crystal  space group  case  experimental value  method  remark  result
zinc-blende gallium nitride (110)  F-43m  4.9 Å film  GaN (wurtzite, P63mc): electron affinity = 4.1 eV (298 K)  PBE  -  electron affinity χ 4.23 eV
As2Te3  C2/m  sheet, 3 layers  -  PBE+D3(BJ)  -  mean NN distance 2.743 Å; thickness t measured between outermost atomic centres 20.25 Å; mean interlayer distance 7.024 Å
orthorhombic AgCd2AlTe4  Pmm2  -  -  r2SCAN  -  a 4.526 Å; b 9.095 Å; cell length c 6.455 Å
trigonal Cs3KPt2C4  P3m1  -  -  PBE  doubtful: the cell and its end members may not have kept one structure  mixing enthalpy with respect to P-3m1 Cs2PtC2 and P-3m1 K2PtC2 13.46 meV/atom
orthorhombic Al4As3Sb  Pmm2  Te_Sb, 1 in 4  -  PBE+D3(BJ)  doubtful: it includes the strain energy of another functional's geometry  ΔE_sub 0.40 eV
3R-tungsten disulfide  -  -  smallest direct gap = 2.06 eV (3R, 77 K, A exciton transition energy, exciton binding not added)  r²SCAN+D3(BJ)-ATM  -  calculated minimum direct band gap 1.967 eV
cubic cadmium oxide (CdO)  Fm-3m  (001)-oriented surface, 14.1 Å film  CdO (Fm-3m): mean surface energy = 0.5 J/m² (rough surface enthalpy from heat of dissolution of powder, heat of solution calorimetry)  r2SCAN  -  γ_surf 0.77 J m-2
triclinic Zr2SnSiO8  P-1  -  -  PBEsol  doubtful  m_e* 1.16 m_e
delafossite silver indium oxide  R-3m  neutral Ag_In, 28-atom cell, from the pure elements  -  PBE  -  formation energy 4.32 eV
rhombohedral Zr2Rh2BiSb  R3m  -  -  PBE  -  calculated widest band gap in the vicinity of the Fermi level 1.066 eV; calculated highest occupied to lowest unoccupied eigenvalue gap 1.066 eV
orthorhombic TiGeO4 (010)  Cmmm  6.4 Å film  -  PBE  -  γ_surf 0.60 J m-2
WMoSi4  -  film, in (100) orientation,, about 8 Å thick ({001} on the underlying tetragonal axes), with As for the outermost Si  -  PBE  -  electron work function 4.75 eV